First-principles data

SrMgF4 (I41/a, no. 88)
functional: HISS
remark: doubtful
m_h* (harmonic average over directions): 3.521 mₑ